Simulation summary

1. Co4PtNi (Pmm2), (110) surface, 8.2 Å film: GGA-PBEsol average distance from each atom to its closest neighbor 2.417 Å, extent of the slab's atomic coordinates along the surface normal 6.386 Å, shortest interatomic distance 2.371 Å
2. CsCdBiBr6(11-20) surface (P312), 3.6 Å thin film: HSE average distance from each atom to its closest neighbor 2.757 Å, extent of the slab's atomic coordinates along the surface normal 3.641 Å, shortest interatomic distance 2.526 Å
3. TiBi2, slab model of the (101) surface, thickness ≈ 9 Å, As substituted for the outermost Bi: GGA-PBEsol average distance from each atom to its closest neighbor 2.708 Å, out-of-plane distance between the outermost atoms 6.688 Å, minimum distance d_min from a substitution site to any atom in the rest of the slab 2.505 Å
4. ScTe4, slab model of the (100) surface, thickness ≈ 13 Å, S substituted for the outermost Te: GGA-PBEsol average distance from each atom to its closest neighbor 2.709 Å, out-of-plane distance between the outermost atoms 9.523 Å, minimum distance d_min from a substitution site to any atom in the rest of the slab 2.515 Å
5. LaCoSi3 (I4mm), (100) surface, 6.2 Å film: r²SCAN average distance from each atom to its closest neighbor 2.431 Å, extent of the slab's atomic coordinates along the surface normal 4.215 Å, shortest interatomic distance 2.196 Å
6. Zr6RuIn (R-3), (10-10) surface, 4.7 Å film: r²SCAN average distance from each atom to its closest neighbor 2.739 Å, extent of the slab's atomic coordinates along the surface normal 2.569 Å, shortest interatomic distance 2.579 Å
7. SrCaAg3(010) surface (Cmcm), 13.9 Å thin film: r²SCAN average distance from each atom to its closest neighbor 2.953 Å, extent of the slab's atomic coordinates along the surface normal 11.61 Å, shortest interatomic distance 2.740 Å
8. CoTi2Ge2(100) surface (P4/mbm), 6.1 Å thin film: r²SCAN average distance from each atom to its closest neighbor 2.425 Å, extent of the slab's atomic coordinates along the surface normal 5.426 Å, shortest interatomic distance 2.324 Å